the Zr-Au-Ga compound ZrAuGa (space group P$\bar{6}$m2, hexagonal) was studied in r²SCAN, where its N(E) within ~0.4 eV of E$_F$ equals 0.309 states/eV per atom. the Nb-Fe compound Nb$_8$Fe (space group Fmmm, orthorhombic) (at 4 GPa) was studied in MEAM (force field), where its volume per atom equals 16.8 Å³/atom. ordered In$_{0.875}$Ga$_{0.125}$Sb (space group P$\bar{4}$m2, tetragonal) (+0.8% uniaxial strain along [110]) was studied in PET-MAD-S 1.6+D3(BJ) (machine-learned potential), where its volume per atom equals 33.7 Å³/atom. BaAuSn3 (space group I4mm) (-1% biaxial strain in the (001) plane) was studied in HSE06, where its calculated band gap equals 0.00 eV.